First-principles data

Task: estimate the PET-OMat-S (machine-learned potential) result for the (100) surface of LaRu2Ge2 [I4/mmm] (4.3 Å film).
Answer: surface energy σ 1.50 J m-2